compound; theory; remark; result
Si0.51N0.31C0.09H0.09 glass (2.381 g/cc); r²SCAN+rVV10; a learned potential made the glass; "Young modulus 150.982 GPa; avg. bond length 1.915 Å; formation energy -0.425 eV/atom; hydrostatic pressure -3.301 GPa"
amorphous Si56N44 at 2.384 g/cm³; r²SCAN+rVV10; a learned potential made the glass; "Young modulus 161.579 GPa; mean number of nearest neighbours 3.510; avg. bond length 1.920 Å; formation energy -0.677 eV/atom; hydrostatic pressure -4.959 GPa"
H0.4C0.35Si0.25 glass (1.573 g/cc); r²SCAN+rVV10; a learned potential made the glass; "Young modulus 63.583 GPa; avg. bond length 1.883 Å; formation energy 0.004 eV/atom; hydrostatic pressure -2.313 GPa"
Si0.74H0.26 glass (1.964 g/cc); r²SCAN+rVV10; a learned potential made the glass; "Young modulus 70.314 GPa; mean number of nearest neighbours 3.991; avg. bond length 2.348 Å; formation energy 0.212 eV/atom; hydrostatic pressure 0.727 GPa"
amorphous Si66N34 at 2.445 g/cm³; r²SCAN+rVV10; a learned potential made the glass; "Young modulus 150.761 GPa; mean number of nearest neighbours 3.630; avg. bond length 2.036 Å; formation energy -0.446 eV/atom; hydrostatic pressure -3.729 GPa"
amorphous C45Si39H16 at 2.617 g/cm³; r²SCAN+rVV10; a learned potential made the glass; "Young modulus 254.184 GPa; avg. bond length 1.898 Å; formation energy 0.094 eV/atom; hydrostatic pressure -4.109 GPa"
B0.5N0.5 glass (2.188 g/cc); r²SCAN+rVV10; a learned potential made the glass; "Young modulus 186.510 GPa; mean number of nearest neighbours 3.016; avg. bond length 1.459 Å; formation energy -0.991 eV/atom; hydrostatic pressure -1.077 GPa"
Si59H36O5 glass (1.807 g/cc); r²SCAN+rVV10; a learned potential made the glass; "Young modulus 49.517 GPa; mean number of nearest neighbours 3.836; avg. bond length 2.281 Å; formation energy -0.047 eV/atom; hydrostatic pressure 0.777 GPa"
Si0.36C0.64 glass (2.043 g/cc); r²SCAN+rVV10; a learned potential made the glass; "Young modulus 138.118 GPa; avg. bond length 1.812 Å; formation energy 0.515 eV/atom; hydrostatic pressure -3.107 GPa"
Si53H37O10 glass (1.941 g/cc); r²SCAN+rVV10; a learned potential made the glass; "Young modulus 55.895 GPa; mean number of nearest neighbours 3.675; avg. bond length 2.193 Å; formation energy -0.279 eV/atom; hydrostatic pressure 2.078 GPa"
C62B38 glass (3.042 g/cc); r²SCAN+rVV10; a learned potential made the glass; "Young modulus 570.392 GPa; mean number of nearest neighbours 4.307; avg. bond length 1.595 Å; formation energy 0.510 eV/atom; hydrostatic pressure 24.865 GPa"
Si0.67H0.22C0.11 glass (1.996 g/cc); r²SCAN+rVV10; a learned potential made the glass; "Young modulus 82.864 GPa; avg. bond length 2.274 Å; formation energy 0.222 eV/atom; hydrostatic pressure -1.792 GPa"